Computed values

Formula & Symmetry & Method & K$_0$ [GPa] \\
\hline
tetragonal LaMo$_2$Ga$_2$C & P4/mmm & HSE12s & 159 \\
MgBeSi2As4 & I-4 & LDA & 75 \\
TiReS3Se & P3m1 & rVV10 & 51 \\
orthorhombic Rb$_4$Al$_3$GaSi$_2$Ge$_2$ & Imm2 & PET-MAD-S 1.6 (machine-learned potential) & 34 \\